Q: What does r²SCAN+rVV10 give for RbTbZnTe3 (Cmcm) (at 300 K)?
A: The grain-interior phonon thermal conductivity parallel to a at 100 nm grain size is 1.5 W/(m·K), the b-axis lattice thermal conductivity of a single 100 nm grain is 0.33 W/(m·K) and the intragranular κ_lat along the c axis (grain size 100 nm) is 0.88 W/(m·K).

Task: estimate the DFT-r2SCAN result for scheelite-type YAsO4 (I4_1/a) (at 600 K).
Answer: lattice heat conductivity 5.8 W/(m·K), phonon thermal conductivity of the isotopically pure crystal 5.8 W/(m·K), phonon thermal conductivity for a grain size of 100 nm 4.7 W/(m·K), thermal diffusivity of the lattice 1.8 mm²/s, constant-volume heat capacity 3.22 MJ/(m³ K) and C_v-weighted anharmonic phonon linewidth as % of frequency 2.3

Task: estimate the DFT-HSE06 result for y-Y2Si2O7.
Answer: high-frequency dielectric constant ε_∞ 2.96, refractive index n 1.72, optical birefringence 0.016, sub-gap reflectivity R 0.070 and electronic part of the polarisability (α_el) 13.6 Å³ per formula unit
As measured, Y2Si2O7 (phase not stated) has a refractive index of 1.731 (at 589 nm, least principal value).

Task: estimate the r²SCAN+U and HSE06 result for CoSiO3 (Pbca).
Answer: wavenumber ν̃ of the most intense IR line 912 cm⁻¹, infrared intensity I_IR of the strongest IR-active phonon 616 km/mol, total integrated IR intensity 3545 km/mol and maximum polar-mode LO frequency ω_LO 1113 cm⁻¹